How well do first-principles methods describe baylissite (K2Mg(CO3)2·4H2O)?

Density. Calculations give 2.14 g/cm³ with r²SCAN+rVV10. In the lab it is 2.01 g/cm³ (baylissite) and 2.03 g/cm³ (baylissite, from X-ray cell).